Simulation summary

According to scalar-relativistic Hartree-Fock, the He–I pair (neutral atoms, isolated) (lowest state found, referenced to the free atoms) (remark: not checked against measurements) has a two-body interaction energy at 1.4 Å separation of 6.971 eV, a two-body interaction energy at 1.5 Å separation of 5.147 eV, a two-body interaction energy at 1.6 Å separation of 3.820 eV, a two-body interaction energy at 1.8 Å separation of 2.110 eV, a two-body interaction energy at 2 Å separation of 1.158 eV and a two-body interaction energy at 2.2 Å separation of 0.628 eV. At the scalar-relativistic LDA level, the Ir–Bi pair (neutral atoms, isolated) (lowest state found, referenced to the free atoms) (remark: not checked against measurements; lacks spin-orbit coupling, which matters here) shows a two-body interaction energy at 1.2 Å separation of 155.8 eV, a two-body interaction energy at 1.3 Å separation of 100.3 eV, a two-body interaction energy at 1.4 Å separation of 63.84 eV, a two-body interaction energy at 1.5 Å separation of 39.06 eV, a two-body interaction energy at 1.6 Å separation of 22.64 eV and a two-body interaction energy at 1.8 Å separation of 4.982 eV. At the scalar-relativistic MP2 level, the F–Hg pair (neutral atoms, isolated) (lowest state found, referenced to the free atoms) (remark: not checked against measurements) shows a two-body interaction energy at 1.2 Å separation of 30.22 eV, a two-body interaction energy at 1.3 Å separation of 17.44 eV, a two-body interaction energy at 1.4 Å separation of 9.492 eV, a two-body interaction energy at 1.5 Å separation of 4.638 eV, a two-body interaction energy at 1.6 Å separation of 1.741 eV and a two-body interaction energy at 1.8 Å separation of -0.830 eV. According to scalar-relativistic CCSD(T), the Ne–Zn pair (neutral atoms, isolated) (lowest state found, referenced to the free atoms) (remark: not checked against measurements) has a two-body interaction energy at 1.6 Å separation of 3.551 eV, a two-body interaction energy at 1.8 Å separation of 1.840 eV, a two-body interaction energy at 2 Å separation of 1.017 eV, a two-body interaction energy at 2.2 Å separation of 0.575 eV, a two-body interaction energy at 2.4 Å separation of 0.325 eV and a two-body interaction energy at 2.6 Å separation of 0.180 eV.